{"formula": "ScAlN2", "sg": "No. 12", "xc": "GGA-PBEsol", "formation energy [eV/atom]": -1.62}
{"formula": "Ti2VIr2CuGa2", "sg": "No. 115", "xc": "GGA-PBEsol", "formation energy [eV/atom]": -0.58}